Simulation summary

compound	symmetry	system	theory	result
IrP2	P21/c, #14	-	r2SCAN+U+rVV10	shear modulus of elasticity 145 GPa; modulus of elasticity in tension 356 GPa
Ta2NbB2(310) slab	P4/mbm, #127	-	r²SCAN	γ_surf 3.55 J/m2
Sc3SbTe3	Pm-3m	-	r2SCAN+rVV10	mass density 5.41 g/cm³; energy above the lowest-energy combination of other phases 107 meV/atom; E_coh 4.52 eV atom⁻¹; total DOS at the Fermi energy 0.21 per eV per atom
Rb2TeS4	C2/m	-	HSE06, on the structure from r2SCANh, of the electrons alone, at long wavelengths	refractive index n (HSE06) 2.289; HSE06 birefringence 0.868
Tl2S3	Cc, #9	temperature: 300	Boltzmann equation in r2SCAN	mean relative spectral width of the phonon modes at 300 K from Boltzmann transport theory at the r²SCAN level 15.60 %
Be2TeSe	I-42d, #122	-	r2SCAN with independent particles and HSE06's gap	Abbe number (ν_d) 18.3; polarization-dependent absorption edge shift 0.05 eV; high-frequency dielectric constant ε_∞ in the independent-particle approximation 6.29; photovoltaic efficiency limit for an absorber thickness of 500 nm 0.0 %; absorption coefficient at 589 nm 0.00 per μm
Er2Mn2C3	C2/m, #12	-	r²SCAN	E_f -0.39 eV atom⁻¹
SrAg2Bi2(102) slab	P4/nmm, #129	-	PBEsol	γ_surf 0.58 J/m2